{"formula": "boron nitride", "sg": "F4̄3m, cubic", "case": "knocked-on boron atom, bonded to 4 N, 184-atom cell at 0 K, kicked along [1 1 0.17], 28° from pointing at a bonded neighbour, on a line that passes 0.3 Å from the B atom 2.5 Å ahead", "xc": "r²SCAN molecular dynamics", "remark": "not checked against measurements; from the kinematics of one head-on collision with a free atom", "E_min of Xe ions to transfer Ed (any surviving defect) [eV]": 175, "minimum electron kinetic energy to reach the recoil threshold for any residual lattice damage [keV]": 202}
{"formula": "aluminum fluoride", "case": "knocked-on fluorine atom, α-AlF3 structure, bonded to 2 Al, 176-atom cell at 0 K, kicked along [0.7 0.3 -1 0.95], 28° from pointing at a bonded neighbour, on a line that passes 0.8 Å from the F atom 5.0 Å ahead", "xc": "r²SCAN molecular dynamics", "remark": "not checked against measurements; from the kinematics of one head-on collision with a free atom", "E_min of Xe ions to transfer Ed (any surviving defect) [eV]": 92.8, "minimum electron kinetic energy to reach the recoil threshold for any residual lattice damage [keV]": 279}